DFT (r2SCAN) gives KCuZrSe3 (Cmcm) an E$_f$ of -1.33 eV/atom.

r²SCAN+rVV10 gives Ba4AgAuI2 (P2/m) an E$_f$ of -1.05 eV/atom.

r²SCAN+rVV10 gives C$_{24}$H$_{40}$O$_6$ (P$\bar{1}$, #2) an E$_f$ of -0.29 eV/atom.

DFT (r2SCAN) predicts that VTiAc$_2$S$_6$ (P2$_1$/c, #14) has an E$_f$ of -2.02 eV/atom.

DFT (r2SCAN) gives Cu$_9$Ni$_2$La (I4$_1$/amd, #141) an E$_f$ of -0.06 eV/atom.

r²SCAN+rVV10 gives C$_7$H$_6$AgI$_2$NS (P2$_1$/c, #14) an E$_f$ of -0.06 eV/atom.

DFT (r2SCAN) predicts that AlGaCu$_4$TiSc (P4/mmm, #123) has an E$_f$ of -0.37 eV/atom.

r²SCAN+rVV10 predicts that Cs$_2$AgCmBr$_6$ (Fm$\bar{3}$m, #225) has an E$_f$ of -1.77 eV/atom.

DFT (r2SCAN) predicts that SnZnAg$_{14}$ (Amm2, #38) has an E$_f$ of 0.01 eV/atom.

r²SCAN+rVV10 predicts that C12H10Br2CdN4S2 (C2/c) has an E$_f$ of -0.09 eV/atom.

DFT (r2SCAN) predicts that Tl$_2$Pd$_3$S$_2$ (R$\bar{3}$m, #166) has an E$_f$ of -0.42 eV/atom.

r²SCAN+rVV10 gives Y$_6$Si$_2$AsTe$_3$ (C2/m, #12) an E$_f$ of -1.49 eV/atom.

DFT (r2SCAN) gives Ac3Al5SnO14 (P321) an E$_f$ of -3.31 eV/atom.

DFT (r2SCAN) predicts that Cu$_5$Pt$_5$Ba$_2$ (Pmmm, #47) has an E$_f$ of -0.50 eV/atom.

DFT (r2SCAN) gives La3Ni3Ga2 (Cmcm) an E$_f$ of -0.47 eV/atom.

r²SCAN+rVV10 predicts that Rb$_2$B$_2$S$_7$ (C2/c, #15) has an E$_f$ of -0.78 eV/atom.

r²SCAN+U predicts that PuLi$_4$O$_4$ (C2/m, #12) has an E$_f$ of -2.45 eV/atom.

DFT (r2SCAN) predicts that La$_2$NSe (R3m, #160) has an E$_f$ of -1.83 eV/atom.

DFT (r2SCAN) predicts that Na3NbF8 (C2/c) has an E$_f$ of -3.26 eV/atom.

DFT (r2SCAN) gives Li2MgRh2O6 (C2/m) an E$_f$ of -1.60 eV/atom.

r²SCAN+rVV10 gives Bi$_2$InKCs$_2$ (Ibam, #72) an E$_f$ of -0.56 eV/atom.

DFT (r2SCAN) predicts that InLa$_2$Si$_2$ (P4/mbm, #127) has an E$_f$ of -0.75 eV/atom.

DFT (r2SCAN) predicts that MoNbKO$_6$ (P3, #143) has an E$_f$ of -2.45 eV/atom.

r²SCAN+U gives WTl$_3$F$_7$ (R3m, #160) an E$_f$ of -2.34 eV/atom.